First-principles data

* SiO₀.₁₈₁N₁.₂₁₃ glass: r2SCAN+rVV10 (remark: a learned potential made the glass) constant-volume specific heat (harmonic approximation, 500 K) 0.955 J g⁻¹ K⁻¹, constant-volume specific heat (harmonic approximation, 600 K) 1.03 J g⁻¹ K⁻¹
* Ge₂₀Sb₂₉Te₄₄Se₇ glass: r2SCAN+rVV10 (remark: a learned potential made the glass) constant-volume specific heat (harmonic approximation, 100 K) 0.182 J g⁻¹ K⁻¹, constant-volume specific heat (harmonic approximation, 150 K) 0.203 J g⁻¹ K⁻¹, constant-volume specific heat (harmonic approximation, 200 K) 0.211 J g⁻¹ K⁻¹, constant-volume specific heat (harmonic approximation, 250 K) 0.216 J g⁻¹ K⁻¹, constant-volume specific heat (harmonic approximation, 300 K) 0.218 J g⁻¹ K⁻¹, constant-volume specific heat (harmonic approximation, 400 K) 0.220 J g⁻¹ K⁻¹